Simulation summary

[HSE06 with spin-orbit coupling] As4 Be2 Ge1 Si1 (P2₁): offset of the lowest direct bandgap above the fundamental bandgap (HSE06 hybrid functional with spin–orbit interaction) = 0.31 eV, SOC-induced band gap narrowing (HSE06) = 0.09 eV
[HSE06 with spin-orbit coupling] Ba1 Mg2 N2 (P3̄m1): offset of the lowest direct bandgap above the fundamental bandgap (HSE06 hybrid functional with spin–orbit interaction) = 0.35 eV, SOC-induced band gap narrowing (HSE06) = 0.01 eV
[HSE06 with spin-orbit coupling] Ruddlesden–Popper Cs2SnI2Cl2 (I4/mmm): offset of the lowest direct bandgap above the fundamental bandgap (HSE06 hybrid functional with spin–orbit interaction) = 0.00 eV, SOC-induced band gap narrowing (HSE06) = 0.18 eV
[HSE06 with spin-orbit coupling] Cu2 K1 Rb1 Te2 (P2/m): offset of the lowest direct bandgap above the fundamental bandgap (HSE06 hybrid functional with spin–orbit interaction) = 0.00 eV, SOC-induced band gap narrowing (HSE06) = 0.01 eV